With MACE-MPA-0 (machine-learned potential), we obtain for TaTiSi (P4/nmm) (remark: doubtful: the cell is unstable against strain in DFT) a bulk modulus of 163 GPa.
Calculations on tetragonal Fe3B (I-42m) (biaxially strained by -2.4% in the (100) plane) with DFT-r2SCAN yield a net spin moment of 1.64 μB/atom.